Simulation summary

[HISS] Bi4Ga4CdS (R3m, #160), (010) face, 4.4 Å thick: electron affinity = 3.52 eV
[DFT-r2SCAN] NiRuScSi2 (I-4m2, #119), Vac_Ni[0] center, 25-atom cell, μi = μi(pure element): defect formation energy = 2.47 eV
[DFT-r2SCAN] MgSr2Sb2 (Cmc21, #36), (100) face, 9.5 Å thick: surface energy = 0.80 J/m2
[r²SCAN+rVV10] AlGaNP (P-4m2, #115), C_N center, substituted fraction x = 1/8: density of states within about 0.4 eV of the Fermi level = 0.178 states/eV per atom
[DFT (LDA)] SnGe6Si (I-4, #82), Pb_Ge center (site 2 of 3), substituted fraction x = 1/24 (remark: doubtful: it includes the strain energy of another functional's geometry): substitution energy = 0.73 eV
[MS-PBEl] Zn6Cu4PdNi (I4/mmm, #139): density of states within about 0.4 eV of the Fermi level = 0.329 states/eV per atom
[vdW-DF] BiScSr2O6 (R-3, #148), (11-20) face, 5.8 Å thick (remark: doubtful: it includes the strain energy of another functional's geometry): surface energy = 1.07 J/m2
[PBEsol+D3(BJ)] GaIn3Te2Se2, two-dimensional crystal (remark: doubtful: it includes the strain energy of another functional's geometry): energy of mixing from In3GaSe4 and In3GaTe4 as such sheets = 13.91 meV/atom